Computed values

[PBE+D3(BJ)] Hf4SSe6Te (P3m1), +1.5% uniaxial strain along [1-100]: mean transverse strain = -0.244 %
[DFT (PBE)] V4CP2 (No. 189), [11-20] axis strained uniaxially by -4.5%: mean transverse strain = 1.321 %
[DFT-LDA] ScInAlN3 (No. 156), [1-100] axis strained uniaxially by -1.5%: mean transverse strain = 0.371 %
[DFT (PBEsol)] Sr2Cu3O4Br2 (No. 139), [001] axis strained uniaxially by +1%: mean transverse strain = -0.093 %
[PBE+D3(BJ)] Mo2S2SeTe (No. 156), [0001] axis strained uniaxially by -1%: mean transverse strain = 0.060 %
[r2SCAN+D3(BJ)] HfSnS2Se2 (No. 156), [11-20] axis strained uniaxially by -2.25%: mean transverse strain = 0.474 %
[rev-vdW-DF2] hexagonal BN, [1-100] axis strained uniaxially by +3.6%: mean transverse strain = -0.270 %
[DFT (PBEsol)] Al2PAs (No. 156), [0001] axis strained uniaxially by -0.8%: mean transverse strain = 0.170 %
[r2SCAN+rVV10] GeSb2S4 (R3m), -1% uniaxial strain along [0001]: mean transverse strain = 0.164 %
[DFT (PBEsol)] t-HfO2, [001] axis strained uniaxially by -1%: mean transverse strain = 0.114 %
[DFT (PBEsol)] Ta3WC4 (No. 166), [0001] axis strained uniaxially by -2%: mean transverse strain = 0.601 %
[DFT (PBE)] Zr6CN3 (No. 146), [0001] axis strained uniaxially by +1.5%: mean transverse strain = -0.364 %
[DFT (PBEsol)] VO2 (No. 139), [001] axis strained uniaxially by +2%: mean transverse strain = -1.013 %
[DFT (PBEsol)] 10H-ZnS, [1-100] axis strained uniaxially by -2%: mean transverse strain = 0.619 %
[DFT (PBE)] MnFe3PdNi3 (No. 99), [110] axis strained uniaxially by -0.5%: mean transverse strain = 0.185 %
[DFT (PBE)] Co4Cu3Al7 (P3m1), -1.6% uniaxial strain along [11-20]: mean transverse strain = 0.494 %